Within PBE0-D3(BJ), the gas-phase reaction cyclo[CH(SiH3)CHCHCHCH] → CpH + SiH2 (remark: the same calculation in ωB97M-V missed its lab check on main-group barriers) is found to have a ΔH‡(298 K), single step of 268.8 kJ/mol and an activation entropy at 298 K and 1 bar (one step) of 17 J/(mol K).

the gas-phase reaction GaH2F → GaH + HF was studied in ωB97M-V//PBE0-D3(BJ) (remark: not checked against measurements), where its one-step activation enthalpy at 298 K equals 230.4 kJ/mol, its Gibbs free energy of activation at 298 K and 1 bar (one step) equals 228 kJ/mol, its Gibbs free energy of activation at 500 K and 1 bar (one step) equals 226 kJ/mol and its Gibbs free energy of activation at 700 K and 1 bar (one step) equals 225 kJ/mol.

Within ωB97M-V//PBE0-D3(BJ), the gas-phase reaction SiH3Cl + NH3 → SiH3(NH2) + HCl (remark: not checked against measurements; the barrier from the reactants' complex may be much higher) is found to have an enthalpy of activation, ΔH‡, at T = 298 K for a single step, with separated reactants as the zero of enthalpy of 55.1 kJ/mol, an apparent Gibbs free energy barrier of the single step at 298 K and 1 bar, relative to infinitely separated reactants of 98 kJ/mol, an apparent Gibbs free energy barrier of the single step at 500 K and 1 bar, relative to infinitely separated reactants of 127 kJ/mol and an apparent Gibbs free energy barrier of the single step at 700 K and 1 bar, relative to infinitely separated reactants of 156 kJ/mol.

SiH(CH3)3 + HI → SiHI(CH3)2 + CH4 (gas-phase protonolysis) was studied in r2SCAN-D4//ωB97X-D3(BJ) (remark: the same calculation in ωB97M-V missed its lab check on activation energies), where its ΔH‡(298 K) relative to separated reactants on the singlet surface equals 121.5 kJ/mol.

Within PBE0-D3(BJ)//ωB97X-D3(BJ), the gas-phase reaction Hf(MeCp)2(CH3)2 + Si(NH2)4 → Hf(MeCp)2(CH3)(NH2) + Si(CH3)(NH2)3 (second reactant: a molecular model of an amino group; surface modeled: silicon nitride) (remark: not checked against measurements; another of the model's groups binds in the highest saddle, which may lie too low; part of the path wasn't followed, so the barrier may be higher) is found to have a ΔH‡(298 K) relative to separated reactants on the singlet surface of 88.5 kJ/mol.

Within CCSD(T)//PBE0-D3(BJ), the gas-phase reaction P(NEtMe)3 → P(NHMe)(NEtMe)2 + C2H4 (remark: not checked against measurements) is found to have a one-step activation enthalpy at 298 K of 271.0 kJ/mol.

Within ωB97M(2)//PBE0-D3(BJ), the gas-phase reaction AlBr3 + HF → AlFBr2 + HBr (remark: not checked against measurements; the saddle lies below the separated products; the reactants first form a complex; the barrier from the reactants' complex may be much higher) is found to have an enthalpy of activation, ΔH‡, at T = 298 K for a single step, with separated reactants as the zero of enthalpy of -30.1 kJ/mol.

Within ωB97M-V//ωB97X-D3(BJ), Al(CH3)2Cl + HCl → Al(CH3)Cl2 + CH4 (gas-phase protonolysis) (remark: this method missed its lab check on activation energies) is found to have a ΔH‡(298 K) relative to separated reactants on the singlet surface of 7.1 kJ/mol.